Calculated properties

Task: estimate the DFT-PBEsol result for Fe4HfPd (F-43m) (remark: without LO-TO splitting).
Answer: highest zone-center phonon frequency 373 cm⁻¹